Simulation summary

compound	space group	method	remark	result
Sr3Pr2UP6	C2/m	HSE06	4f levels left out	theoretical band gap E_g 1.19 eV
TaCr2Te6	C2/m, monoclinic	r2SCAN+rVV10	-	stiffness matrix element C44 26.9 GPa; stiffness matrix element C55 8.7 GPa; stiffness matrix element C66 8.7 GPa; stiffness matrix element C15 -0.3 GPa; stiffness matrix element C25 -0.4 GPa; stiffness matrix element C35 6.7 GPa
AlGa3PtNi3	R3, rhombohedral	r²SCAN	-	atomic volume 12.9 A^3/atom
Ga2RuV5	P-4m2, tetragonal	r²SCAN	-	real relative permittivity (n² − k²) at 633 nm -0.48; imaginary part of the relative permittivity at 633 nm 31
Al4Ga3Mo2	C2/m, monoclinic	r²SCAN	-	C_abs/V of a small sphere in water (400–700 nm) 6.8 μm²/μm³; C_abs/V of a small sphere in water (700–1350 nm) 3.4 μm²/μm³
Be2Au2Cu3	C2/m, monoclinic	r²SCAN	-	unscreened Drude ħω_p 6.85 eV; smallest principal Drude plasma energy ħω_p 5.95 eV; plasmonic FOM (−Re ε/Im ε) at 633 nm 1.1; solar absorptance α_s (opaque) 27 %; T_lum (film thickness 10 nm) 32 %; hyperbolic bandwidth 0.00 eV
Sc2C	Cmcm, orthorhombic	r²SCAN	-	atomic volume 18.2 A^3/atom
FeC4O4·2H2O	R-3, rhombohedral	r2SCAN+U+rVV10	-	average Bader charge of Fe 1.58 e; average Bader charge of H 0.65 e; average Bader charge of C 0.87 e; average Bader charge of O -1.27 e
Cu13Ni2	P-1, triclinic	r²SCAN	-	g(E_F) 0.37 per eV per atom
FrMoCl6	C2/c	r2SCAN+U+rVV10	-	energy above the convex hull 3 meV per atom; calculated density 3.88 g/cm3; formation enthalpy with spin-orbit coupling -1.306 eV/atom
Rh5Fe2Mo	I4/mmm, tetragonal	r²SCAN	-	real relative permittivity (n² − k²) at 633 nm -13; imaginary part of the relative permittivity at 633 nm 56
NbTi3Sr4O12	Im-3m, cubic	r2SCAN+U	-	minimum titanium–oxygen bond distance d_min 1.97 Å; minimum niobium–oxygen bond distance d_min 1.98 Å; minimum strontium–oxygen bond distance d_min 2.79 Å
AuBa8O2	C2/m, monoclinic	r2SCAN+rVV10	-	rigidity modulus 4.7 GPa; Young's modulus 12.2 GPa; Poisson's ratio ν 0.30; calculated density 3.95 g/cm3; bulk modulus under hydrostatic loading 9.9 GPa; universal elastic anisotropy (A_U) 1.3
Au2RbF7	C2/c, monoclinic	r2SCAN with spin–orbit coupling	-	SOC-induced valence-band spin splitting 0.00 meV; spin-splitting coefficient α_VB 0.00 eV Å; conduction-band spin splitting 0.00 meV; spin-splitting strength α in the conduction band 0.00 eV Å
C7H13N3O5	P21	r2SCAN+rVV10 shifted to the HSE06 gap	-	lowest photon energy with direct absorption coefficient α_dir ≥ 1 μm⁻¹ 5.58 eV; theoretical absorption onset relative to the band gap 0.11 eV; lowest photon energy with direct absorption coefficient α_dir ≥ 10 μm⁻¹ 6.61 eV; linear absorption coefficient (direct transitions, 589 nm) 0.00 per μm; theoretical maximum power conversion efficiency of a 0.5 μm thick solar cell from direct absorption 0.0 %
BaMn2(P2O7)2	P-1	HSE06	-	theoretical band gap E_g 3.13 eV